DFT results

crystal & space group & method & lowest optical phonon at the zone centre (negative if imaginary) [cm⁻¹] \\
\hline
tetragonal In$_4$GeS$_3$ & I4/mmm & PET-MAD-S 1.6 (machine-learned potential) & 31.88 \\